Simulation summary

## Mo(N2)⁻ formation from gaseous Mo(CO)(N2) by electron-induced dipolar dissociation with loss of CO⁺
B2GP-PLYP-D3(BJ)//ωB97X-D3(BJ) results
remark: not checked against measurements; a ground state's spin is unsure
0 K thermochemical limit for the reaction: 14.72 eV

## single Al atom on unsupported pristine single-layer graphene at 4% equibiaxial tensile strain
rev-vdW-DF2 on r²SCAN+rVV10 geometries results
remark: the same calculation in r2SCAN+rVV10 missed its lab check
adsorption energy at the most stable site, relative to the isolated atom (positive = bound): 1.45 eV
ΔE_TS for atom permeation, referenced to the gas-phase atom: 6.02 eV

## gas-phase dissociative ionization e⁻ + SiF2(NMe2) → SiF2⁺ + NMe2 + 2 e⁻
ωB97M-V//ωB97X-D3(BJ) results
remark: not checked against measurements
0 K thermochemical limit for the reaction: 12.65 eV

## copper dialuminide (I4/mcm, tetragonal), point defect Cu_i, most favourable hollow-site position identified, excluding dumbbell configurations
r²SCAN + dilute-defect thermodynamics with r²SCAN vibrations results
remark: not checked against measurements
log10 c_eq (per lattice site) at 400 °C, stoichiometric composition: -8.0
log10 of the equilibrium defect concentration per lattice site at 400 °C with 0.2 at.% excess Al: -9.4
log10 of the equilibrium defect concentration per lattice site at 400 °C with 0.2 at.% excess Cu: -6.6

## one H2O molecule on free-standing monolayer 1H-WS2 with two S vacancies, one in each face and as close as they can be
rev-vdW-DF2 on r²SCAN+rVV10 geometries results
remark: r2SCAN+rVV10 missed its lab check on the few such cases measured; one such state, which may not be the lowest
energy relative to the free gas (dissociated and chemisorbed): -1.18 eV

## Ge(100)-(2×1), with one H on each dimer atom, ordered monolayer of the alkyne C20H38 (Ge-H* + R-C≡CH → Ge-CH=CHR*, R = octadecyl), 3.13 molecules per nm², 1 per cell
rev-vdW-DF2 results
remark: this kind of calculation missed its lab check; such tilts were far too large
tail-group tilt (from surface normal): 58 degrees

## Al-site Ni at a CsCl-type NiAl asymmetrical GB (Σ75, (3 -4 0)/(2 -11 10), 52.2°), 1.63 antisite defects per nm², lowest-energy structure found
r2SCAN results
remark: not checked against measurements; may depend on the cell's size
total segregation energy divided by the number of antisite atoms (from substitutional sites in bulk NiAl, negative if bound): -0.83 eV

## a-In–Ga–Zn–O with cation ratio In:Ga:Zn = 3:2:1, In atom (neighbours O at 2.10, 2.11, 2.14, 2.19, 2.20 and 2.33 Å; nearest metal Ga at 3.01 Å; 4.39 Å from the defect) at interstitial H (charge 0; as H on metal; nearest metals Zn at 1.7 Å, Zn at 2.3 Å, Ga at 2.9 Å, Ga at 3.2 Å and Ga at 3.3 Å)
r2SCAN results
remark: a learned potential made the glass; the structure isn't a minimum in HSE06; this method's Ga and In couplings were 30 to 70% too small in two measured radicals; the isotropic part lacks core polarization; this form is never the stable one in HSE06
isotropic ¹¹⁵In HFCC: 25.3 MHz
¹¹⁵In hyperfine coupling tensor principal component (smallest in magnitude): 20.9 MHz
¹¹⁵In A-tensor principal value (middle by absolute value): 21.8 MHz
largest-magnitude principal value of the ¹¹⁵In hyperfine tensor: 33.2 MHz